Calculated properties

Q: What does transition-state theory on r2SCAN+rVV10 give for the reaction O-[C3H9Si]* + HfCl4 → O-HfCl3* + [C3H9Si]Cl at a full inhibitor layer of (dimethylamino)trimethylsilane (bound by SiMe3(NMe2) + H* → SiC3H9* + C2H7N; 2.8 per nm²), less one molecule per cell, on amorphous SiO2 with 4.1 OH per nm² (1.45 nm² cell, gas at 10 Pa) (remark: not checked against measurements; one patch of a glass that a learned potential made; the slab has a lower form; with estimated vibrations)?
A: The log10 of the frequency factor for reaction of the adsorbed molecule in s⁻¹ at 250 °C is 13.1 and the base-10 logarithm of the unimolecular rate constant from the adsorbed state in s⁻¹ at 250 °C is -2.3.

Q: What does HSE06 on r2SCAN+rVV10 geometries give for P42/nmc tetragonal Hf0.25Zr0.75O2 containing 6.25% cerium on the metal sites (stress-free, one quasi-random Zr23Hf7Ce2O64 cell) (remark: not checked against measurements)?
A: The highest occupied level relative to that of the polar Pca2_1 phase, aligned at the anions is -0.19 eV and the anion-aligned conduction band edge, with the polar Pca21 phase's conduction band edge as zero is 0.10 eV.

Task: estimate the ωB97M-V//ωB97X-D3(BJ) result for the gas-phase dissociative ionization e⁻ + InCl3(py) → InCl2(py)⁺ + Cl + 2 e⁻ (py: pyridine) (remark: not checked against measurements).
Answer: thermochemical reaction threshold ΔE(0 K) 10.49 eV

Q: What does r2SCAN+rVV10 give for a free-standing (101) film of 8 cation layers cut from tetragonal (P42/nmc) Hf0.5Zr0.5O2 (indexed on a 3.6 × 3.6 × 5.2 Å cell, Hf and Zr in alternate planes, with 4 H2O taken up on each face per 45 Å² cell) (remark: not checked against measurements)?
A: The ⟨d_bond⟩ in cation layer 1 from the surface (both faces averaged) is 2.124 Å, the ⟨d_bond⟩ in cation layer 2 from the surface (both faces averaged) is 2.147 Å, the ⟨d_bond⟩ in cation layer 3 from the surface (both faces averaged) is 2.147 Å and the ⟨d_bond⟩ in cation layer 4 from the surface (both faces averaged) is 2.149 Å.